Formula, Symmetry, Theory, Energy of mixing from MgHfPt2Sb2 and MgHfPt2As2 in the I-42d structure [meV/atom]
MgHfPt2SbAs, Fdd2, DFT-r2SCAN, 16.15